DFT results

formula & case & theory & S = 1 state energy relative to S = 0 [kJ mol⁻¹] & S = 2 state energy relative to S = 0 [kJ mol⁻¹] & S = 3 state energy relative to S = 0 [kJ mol⁻¹] & S = 4 state energy relative to S = 0 [kJ mol⁻¹] & S = 5 state energy relative to S = 0 [kJ mol⁻¹] \\
\hline
gaseous Co2(C11H28Si4)(CO)6 (C11H28Si4 has SMILES C#C[Si]([Si](C)(C)C)([Si](C)(C)C)[Si](C)(C)C) & from the crystal with space group Pbca, 8 formula units per primitive cell & r2SCAN on an unrelaxed geometry taken from a crystal & 143 & 437 & 757 & 1113 & 1469 \\